Si dangling bond bonded to two C atoms and one N atom near the interface between nitrided SiO₂ and 4H-SiC(112̄0), 0.6 Å into the 4H-SiC from interface 2, total charge -1, reaction: Si-H → H in one of that atom's back bonds / HSE06 (remark: one path at one site in one model; the bonds that change differ from those named; this method missed its lab check) / energy of the transition state relative to the neutral passivated site alone and an electron at the conduction edge of 4H-SiC: 3.05 eV / energy of the final state relative to the neutral passivated site alone and an electron at the conduction edge of 4H-SiC: 2.72 eV